{"formula": "BiSc(BO₃)₂", "sg": "No. 148", "xc": "r²SCAN", "density [g/cm³]": 5.41, "formation energy ΔEcp relative to the most competing phases [meV/atom]": -4, "cohesive energy Ec [eV/atom]": 6.21}
{"formula": "C15 HfV₂", "xc": "r²SCAN", "density [g/cm³]": 9.34, "electronic density of states at the Fermi level N(EF) [per eV per atom]": 1.50, "observed": "density 9.3 g/cm³ (Laves C15)"}
{"formula": "CaZn₂N₂", "sg": "No. 164", "xc": "r2SCAN+rVV10", "density [g/cm³]": 5.44, "formation energy ΔEcp relative to the most competing phases [meV/atom]": -108, "cohesive energy Ec [eV/atom]": 3.63}
{"formula": "ZrO₂SCl₄", "sg": "No. 2", "xc": "r2SCAN+rVV10", "density [g/cm³]": 2.63, "formation energy ΔEcp relative to the most competing phases [meV/atom]": 53, "cohesive energy Ec [eV/atom]": 4.25}
{"formula": "Ra₃Ba", "sg": "No. 194", "xc": "r²SCAN", "density [g/cm³]": 4.74}
{"formula": "LuNiGe2Si", "sg": "Cmmm", "xc": "r²SCAN", "density [g/cm³]": 8.07, "formation energy ΔEcp relative to the most competing phases [meV/atom]": 35, "cohesive energy Ec [eV/atom]": 4.85, "electronic density of states at the Fermi level N(EF) [per eV per atom]": 0.24}
{"formula": "Ti₂BeAlB", "sg": "No. 38", "xc": "r²SCAN", "density [g/cm³]": 3.88, "cohesive energy Ec [eV/atom]": 5.16, "electronic density of states at the Fermi level N(EF) [per eV per atom]": 0.37}
{"formula": "ScZrH₃", "sg": "No. 129", "xc": "r²SCAN", "density [g/cm³]": 4.31, "formation energy ΔEcp relative to the most competing phases [meV/atom]": 47, "cohesive energy Ec [eV/atom]": 3.95, "electronic density of states at the Fermi level N(EF) [per eV per atom]": 0.46}
{"formula": "Zr3Pd4As4", "sg": "I-42m", "xc": "r2SCAN+rVV10", "density [g/cm³]": 7.52, "formation energy ΔEcp relative to the most competing phases [meV/atom]": 141, "cohesive energy Ec [eV/atom]": 5.16}
{"formula": "Heusler LiNi2Ge", "sg": "Fm-3m", "xc": "r²SCAN", "density [g/cm³]": 7.38, "formation energy ΔEcp relative to the most competing phases [meV/atom]": 6, "cohesive energy Ec [eV/atom]": 4.01, "electronic density of states at the Fermi level N(EF) [per eV per atom]": 0.59}
{"formula": "CdInGaSe4", "sg": "I-4", "xc": "r2SCAN+rVV10", "density [g/cm³]": 5.44, "formation energy ΔEcp relative to the most competing phases [meV/atom]": 6, "cohesive energy Ec [eV/atom]": 3.26}
{"formula": "rock salt KF", "xc": "r²SCAN", "density [g/cm³]": 2.57, "formation energy ΔEcp relative to the most competing phases [meV/atom]": -549, "cohesive energy Ec [eV/atom]": 3.79, "observed": "density 2.524 g/cm³ (NaCl structure), cohesive energy 174 kcal/mol (total bonding energy per mole of formula units)"}
{"formula": "RbLaAu₂Hg₂", "sg": "No. 164", "xc": "r²SCAN", "density [g/cm³]": 9.42, "formation energy ΔEcp relative to the most competing phases [meV/atom]": 52, "cohesive energy Ec [eV/atom]": 2.61, "electronic density of states at the Fermi level N(EF) [per eV per atom]": 0.68}
{"formula": "alpha-LiNH₂", "xc": "r²SCAN", "density [g/cm³]": 1.21, "formation energy ΔEcp relative to the most competing phases [meV/atom]": -83, "observed": "density 1.178 g/cm³ (290.65 K)"}
{"formula": "La₃ScO", "sg": "No. 221", "xc": "r²SCAN", "density [g/cm³]": 5.87, "formation energy ΔEcp relative to the most competing phases [meV/atom]": 58, "cohesive energy Ec [eV/atom]": 4.96, "electronic density of states at the Fermi level N(EF) [per eV per atom]": 0.81}
{"formula": "TlSbO2", "sg": "C2/c", "xc": "r2SCAN+rVV10", "density [g/cm³]": 7.47, "cohesive energy Ec [eV/atom]": 3.93}